r2SCAN gives orthorhombic LaYOs4P4 (No. 65) a volume per atom of 17.0 Å³/atom. r2SCAN gives Ca3MnS4 (R-3m) a formation energy per atom of -2.08 eV atom⁻¹. r2SCAN+rVV10 gives Hf5Nb2Te4 (I4mm) a formation energy per atom of -0.61 eV atom⁻¹. HSE06 under pressure (with r2SCAN's cells and pressures) predicts that rhombohedral TlBiF6 (No. 148) has a volume deformation potential a_V of the smallest direct HSE06 gap of 5.04 eV. r2SCAN+U predicts that Ba2FeVO5 (I4mm) has a ρ_calc of 5.88 g/cm^3, an energy relative to competing phases of 239 meV/atom and a density of states at the Fermi level of 0.23 per eV per atom. r2SCAN predicts that monoclinic LuHf2TaO8 (No. 3) has a formation energy per atom of -3.64 eV atom⁻¹. r2SCAN gives trigonal Re2Ru5B13 (No. 156) a formation energy per atom of -0.37 eV atom⁻¹. r2SCAN+rVV10 predicts that rhombohedral ordered K0.2Li0.8Br (No. 166) has a calculated lowest direct bandgap of 5.12 eV.